Calculated properties

TiAuGa (F-43m), -3.6% biaxial strain in the (001) plane, other dimensions held by MACE-MPA-0 (machine-learned potential) -> strain energy per atom 39.26 meV/atom, average in-plane stress (tensile positive) -10.33 GPa
low-pressure magnesium boron nitride, ε_[1-100] = -1.5%, uniaxial by mBEEF -> strain energy per atom 1.191 meV/atom, uniaxial stress σ (positive in tension) -1.850 GPa
MgZn4SSe4 (No. 119), ε_[001] = +1%, uniaxial by r2SCAN -> strain energy per atom 0.349 meV/atom, uniaxial stress σ (positive in tension) 0.498 GPa
In2Ti2O7 (No. 12), -1% (001) biaxial strain by MACE-MPA-0 (machine-learned potential) -> strain energy per atom 1.764 meV/atom, average in-plane stress (tensile positive) -2.013 GPa
VFeF6 (No. 148), +2% (0001) biaxial strain by HSE12 (remark: doubtful: the cell's symmetry or starting geometry may have kept it from a lower structure) -> strain energy per atom 5.467 meV/atom, average in-plane stress (tensile positive) -1.346 GPa
ordered Mo0.75W0.25O3 (No. 1), -1.5% (001) biaxial strain by r²SCAN+SOC -> strain energy per atom 1.704 meV/atom, average in-plane stress (tensile positive) -1.481 GPa
nickel metasilicate (No. 148), ε_[0001] = -0.75%, uniaxial by MACE-MPA-0 (machine-learned potential) -> strain energy per atom 0.505 meV/atom, uniaxial stress σ (positive in tension) -2.363 GPa
rock-salt InP (Fm-3m), -2.25% uniaxial strain along [111], other dimensions held by GFN1-xTB (tight binding) -> strain energy per atom 4.198 meV/atom, uniaxial stress σ (positive in tension) -3.206 GPa
ordered Cd0.75Zn0.25Te (No. 38), uniaxial strain ∥ [100]: +3%, transverse dimensions constant by PET-OMat-S+D3(BJ) (machine-learned potential) -> strain energy per atom 5.603 meV/atom, uniaxial stress σ (positive in tension) 1.779 GPa
Na2YBiTe3Se (Pm), +2% biaxial strain in the (010) plane, other dimensions held by r2SCAN -> strain energy per atom 5.310 meV/atom, average in-plane stress (tensile positive) 1.303 GPa
Cd2Hg3S3Se2 (No. 44), -2.4% (001) biaxial strain by PBEsol -> strain energy per atom 4.319 meV/atom, average in-plane stress (tensile positive) -1.103 GPa
Cd4SeTe3 (Pm), -0.5% biaxial strain in the (001) plane by PET-OMAD-S (machine-learned potential) -> strain energy per atom 0.291 meV/atom, average in-plane stress (tensile positive) -0.292 GPa